Calculated properties

Compound  Symmetry  Method  Remark  Formation enthalpy [eV per atom]
ordered Mg$_{0.6}$Hg$_{0.4}$Se  I$\bar{4}$m2  BLYP+D3(BJ)  doubtful: it includes the strain energy of another functional's geometry  -0.9
ordered Ti$_{2}$PdSi$_{1.5}$Ge$_{0.5}$  Amm2  r2SCAN meta-GGA  -  -0.8
YCu$_{2}$Zn  Pnma  r2SCAN meta-GGA  -  -0.3
HfTiAuN  Cmcm  TM  doubtful: it includes the strain energy of another functional's geometry  -1.3
V$_{4}$Ni$_{2}$Pd  Cmmm  HSE06 hybrid DFT  -  -0.1
LaY$_{6}$LuSi$_{8}$  Cm  rev-vdW-DF2  doubtful: it includes the strain energy of another functional's geometry  -0.8
Rh$_{4}$InSn$_{6}$  I$\bar{4}$2m  MS1  doubtful: it includes the strain energy of another functional's geometry  -0.5
Ca$_{3}$Zn$_{3}$Cd  Imm2  BEEF-vdW  -  -0.3
Ru$_{3}$PtAl$_{4}$  R$\bar{3}$m  mBEEF  doubtful: it includes the strain energy of another functional's geometry  -1.0
UV$_{2}$O$_{6}$  C2/m  r2SCAN meta-GGA  doubtful: it includes the strain energy of another functional's geometry  -3.0
ZrNbTe4  C2/m  HSE06+D3(BJ)  doubtful: it includes the strain energy of another functional's geometry  -0.7
NaLaTl$_{2}$I$_{6}$  R3  DFT (PBEsol)  -  -1.3
AcHO$_{2}$  P2$_{1}$/m  BEEF-vdW  -  -2.6
La3Zn2  I4/mmm  DFT-LDA  doubtful: it includes the strain energy of another functional's geometry  -0.2
FrRbO$_{4}$  C2/m  MS0  doubtful: it includes the strain energy of another functional's geometry  -0.8
KHfBr3  P63/mmc  r2SCAN meta-GGA  -  -1.5
Cd$_{2}$HgTe$_{3}$  Imm2  MS-PBEl  doubtful: it includes the strain energy of another functional's geometry  -0.4
Co2GaGe2  P-3m1  MACE-MPA-0 (machine-learned potential)  -  -0.2
AlGeO$_{3}$  P$\bar{3}$1m  MS-PBEl  doubtful: it includes the strain energy of another functional's geometry  -2.3
Ta4N5  I4/m  r2SCAN meta-GGA  -  -1.3
ordered Cs$_{2}$AuCuTe$_{0.5}$SeS$_{0.5}$  P1  vdW-DF-cx  -  -0.7
Zr3Ti3Ir2  R32  DFT (PBEsol)  -  -0.5
Au$_{2}$CuZn$_{4}$  R$\bar{3}$m  r2SCAN meta-GGA  -  -0.2
YAlCO  R$\bar{3}$m  HSE06 hybrid DFT  -  -1.8